First-principles data

(101) surface of α-cristobalite SiO$_{2}$ with 4.9 Q³ silanols/nm², band of the bend of OH bonded to Si (mixed with the Si-O stretch of OH bonded to Si; motion of the slab's own bonds; 4 modes per cell) at the reacting site before the step O-H* + SiMe2(NMe2)2 → O-SiMe2(NMe2)* + HNMe2, slab model with a cell area of 1.6 nm² by rev-vdW-DF2 (remark: not checked against measurements) => infrared intensity (per cell, field normal to the surface) 88 km/mol